Calculated properties

Task: estimate the a mean-field microkinetic model on rev-vdW-DF2 (worse than guessing on published processes) result for thermal ALD of Al3Ti on Al-terminated Al3Ti(110) from Ti(N(CH3)2)3Cp, then Al(CH3)3, then H2 (doses: 10 Pa for 2 s then 100 Pa for 10 s then 100 Pa for 10 s, with 5 s purges) (remark: this model missed its lab check; the model has no sink for the precursor's carbon, so any that stays limits growth; saturation is unsure, as dense layers rebuild the surface; no growth of Al3Ti, with solid AlN favoured; that may be false, as this functional puts deposition too far uphill).
Answer: net Al GPC at 300 °C 0.00 atoms/nm² and net Ti GPC at 300 °C 0.00 atoms/nm²